According to r2SCAN meta-GGA, V5Ni (Cmmm) has a frequency of the lowest Γ-point optical mode (negative values denote imaginary frequencies) of 143.3 cm-1.

According to SevenNet-0+D3(BJ) (machine-learned potential), AgGaMg2Se4 (I-42m, tetragonal) (shear strain of +2.25% between the [100] and [001] directions) has a ΔE vs. the undeformed cell of 0.809 meV atom⁻¹ and a τ of 0.455 GPa.

At the PBEsol+D3(BJ) level, Cs2K2Mg4SbAs3 (I4mm) (+0.75% biaxial strain in the (001) plane) shows a ΔE vs. the undeformed cell of 0.491 meV atom⁻¹ and a mean in-plane stress (negative in compression) of 0.450 GPa.

According to GGA-PBEsol, AsAuCa (P-6m2, hexagonal) (under uniaxial strain of +4.5% in the [1-100] direction, other dimensions fixed) (remark: without LO-TO splitting) has a highest Γ-point phonon frequency of 167 cm-1.

At the MACE-MPA-0 (machine-learned potential) level, AsInSeZn (R3m, rhombohedral) (biaxially strained by +0.5% in the (0001) plane) shows a ΔE vs. the undeformed cell of 0.446 meV atom⁻¹ and a mean in-plane stress (negative in compression) of 0.529 GPa.

At the r2SCAN+D3(BJ) level, Ti3SO5 (P31m) (remark: doubtful: two programs disagree under rVV10) shows a frequency of the lowest Γ-point optical mode (negative values denote imaginary frequencies) of -28.03 cm-1.

At the rMS-RPBEl level, V2W (I4/mmm, tetragonal) (in the unit cell of Ta2W) shows a computed VBM–CBM gap of 0.00 eV.

According to EAM (force field), Al5CuTi4 (P-6m2, hexagonal) (remark: without LO-TO splitting) has a highest Γ-point phonon frequency of 285 cm-1.

According to PBEsol+DMFT, AlLaPd2 (R-3m, rhombohedral) has a max. long-lived d moment (PM state) of 0.006 Bohr magnetons, a largest instantaneous d-shell moment m_inst of 0.707 Bohr magnetons and a quasiparticle mass enhancement 1/Z of 1.007.

According to rSCAN, Ba4PPt (P2/m, monoclinic) (biaxially strained by +0.5% in the (010) plane) has a computed VBM–CBM gap of 0.00 eV.

At the AM05 level, spinel Al2MgSe4 shows a ν (Hill average) of 0.314, a polycrystalline longitudinal sound velocity of 4.950 km s⁻¹, a transverse acoustic velocity v_T in polycrystalline form of 2.576 km s⁻¹ and a Debye temperature derived from elastic moduli of 305.5 K.

At the GGA-PBEsol level, LiPtSiY (F-43m, cubic) shows a harmonic average of the effective mass of holes over crystal directions of 0.294 m₀, a G_VRH of 38.97 GPa, a Young's modulus (Voigt–Reuss–Hill average) of 105.2 GPa, an elastic stiffness coefficient c11 of 167.5 GPa and an elastic stiffness coefficient c12 of 91.47 GPa.